Calculated properties

Q: What does r2SCAN give for a neutral Y vacancy in YGa2 (P6/mmm) (24-atom cell, Ga-rich)?
A: The defect formation energy is 1.8 eV.

Task: estimate the PBE+D3 result for a neutral Ge interstitial in alpha-quartz GeO2 (P3221) (27-atom cell, Ge-rich) (remark: doubtful: it includes the strain energy of another functional's geometry).
Answer: defect formation energy 2.6 eV

Q: What does MACE-MPA-0 (machine-learned potential) give for neutral lithium in an interstitial position in perovskite BaSnO3 (supercell size: 35 atoms, reference: pure elements)?
A: The defect formation energy is -0.1 eV.

Q: What does SevenNet-0+D3(BJ) (machine-learned potential) give for a neutral Sc interstitial in Sc2YInO6 (R3) (40-atom cell, from the pure elements)?
A: The defect formation energy is 0.0 eV.

Task: estimate the r2SCAN result for a neutral titanium-on-niobium antisite in TiNbO4 (Pmma) (supercell size: 24 atoms, reference: pure elements).
Answer: defect formation energy -2.2 eV

Q: What does MACE-MPA-0 (machine-learned potential) give for a neutral antimony-on-indium antisite (site 2 of 3) in In3Al2As2Sb3 (Imm2) (supercell size: 30 atoms, reference: pure elements)?
A: The defect formation energy is 1.0 eV.

Task: estimate the PET-OMat-S (machine-learned potential) result for a neutral Mo vacancy in WMo2C3 (P-6m2) (24-atom cell, from the pure elements).
Answer: defect formation energy 6.0 eV

Task: estimate the PBE result for neutral lithium in an interstitial position in 3C-SiC (F-43m) (54-atom cell, Si-rich growth conditions) (remark: doubtful).
Answer: defect formation energy 1.7 eV

Task: estimate the PBEsol result for a neutral sulfur-on-germanium antisite in MgGeCS (Pmm2) (supercell size: 32 atoms, reference: pure elements).
Answer: defect formation energy 1.7 eV

Task: estimate the WC result for a neutral boron vacancy in MnB2 (P6/mmm) (24-atom cell, B-rich growth conditions) (remark: doubtful: it includes the strain energy of another functional's geometry).
Answer: defect formation energy 0.6 eV

Task: estimate the SevenNet-l3i5 (machine-learned potential) result for a neutral tantalum vacancy in BaSrTa2O6 (P4/mmm) (supercell size: 30 atoms, reference: pure elements).
Answer: defect formation energy 0.1 eV

Q: What does PET-OMat-S (machine-learned potential) give for a neutral carbon vacancy in Ti2CN (P4/mmm) (supercell size: 32 atoms, reference: pure elements)?
A: The defect formation energy is 0.9 eV.